DFT results

compound, system, theory, remark, result
amorphous HfO2 with 6.7 OH per nm², "reaction HfCl4 → HfCl3* + Cl* at a full inhibitor layer of butanoic acid (bound by nPrCOOH + OH* → C4H7O2* + H2O; 5.0 per nm²), 1.19 nm² cell", ωB97M-V//r²SCAN+rVV10, "not checked against measurements; in the adsorbed product the ligand only bridges to the surface; one patch of a glass that a learned potential made; other bonds change too; the inhibitors move aside, over an unknown barrier", "final-state energy with products adsorbed, relative to reactants at infinite separation -1.24 eV"
amorphous SiO2 surface with an OH density of 4.1 nm⁻², "reaction [C2H3O2]* + CoCp(CO)2 → [C2H3O2]Co(C5H5)(CO)* + CO (CoCp(CO)2 = dicarbonyl(cyclopentadienyl)cobalt) at a full inhibitor layer of acetic acid (bound by AcOH + OH* → C2H3O2* + H2O; 3.4 per nm²), less one molecule per cell,, surface cell area 1.45 nm², p = 10 Pa", transition-state theory on rev-vdW-DF2//r²SCAN+rVV10, not checked against measurements; an unconfirmed saddle; one patch of a glass that a learned potential made; the slab has a lower form; with estimated vibrations, Arrhenius activation energy of the surface reaction starting from the adsorbed state at 250 °C 1.91 eV; log10 of the rate constant from the adsorbed state in s⁻¹ at 250 °C -5.6; log10 of the reverse rate constant in s⁻¹ at 250 °C 9.3; lg of the reactive collision probability at the surface at 250 °C -18.0
pristine Ru(0001), "TaCl5 adsorbed on a full inhibitor layer of (dimethylamino)trimethylsilane (bound by SiMe3(NMe2) → SiC5H14N* + ½ H2; 1.9 per nm²), less one molecule per cell,, surface cell area 1.57 nm², p = 10 Pa", transition-state theory on optB88-vdW//r²SCAN+rVV10, not checked against measurements; with estimated vibrations, "log₁₀ of the equilibrium fractional surface coverage of the undissociated molecule at 400 °C, reactions excluded 0.0"
pristine W(110), "reaction [C4H9S]* + Mo(NtBu)2(NMe2)2 → NMe2* + [C4H9S]Mo(NtBu)2(NMe2) (Mo(NtBu)2(NMe2)2 = bis(tert-butylimido)bis(dimethylamido)molybdenum) at a full inhibitor layer of butanethiol (bound by BuSH → C4H9S* + ½ H2; 6.1 per nm²), surface cell area 1.48 nm², p = 10 Pa", transition-state theory on rev-vdW-DF2//r²SCAN+rVV10, "not checked against measurements; an inhibitor lifts off the surface, over an unknown barrier; from a constrained structure, not a true saddle; with estimated vibrations", Arrhenius activation energy of the surface reaction starting from the adsorbed state at 250 °C 8.70 eV; log10 of the rate constant from the adsorbed state in s⁻¹ at 250 °C -74.5; lg of the reactive collision probability at the surface at 250 °C -90.4
pristine Cu(100), "reaction Hf(NMe2)4 → Hf(NMe2)3* + NMe2* (Hf(NMe2)4 = tetrakis(dimethylamido)hafnium) at a full inhibitor layer of aniline (bound by aniline → C6H6N* + ½ H2; 3.9 per nm²), 1.01 nm² supercell", rev-vdW-DF2//r²SCAN+rVV10, "not checked against measurements; a higher saddle may lie on the way; a lower path may exist; an unconfirmed saddle; the inhibitors move aside, over an unknown barrier", E_TS − E(separated reactants) 2.31 eV; energy barrier with respect to the adsorbed state 2.99 eV
clean TiN(100) surface, "reaction AlH3(NMe3) → AlH2(NMe3)* + H* (AlH3(NMe3) = trihydrido(trimethylamine)aluminium), 1.16 nm² supercell", r²SCAN+rVV10, its electronic state is in doubt, partial charge of the reacting Ti atom at the transition state from Bader analysis 1.81 e; partial charge of the reacting Al atom at the transition state from Bader analysis 2.39 e; partial charge of the reacting H atom at the transition state from Bader analysis -0.57 e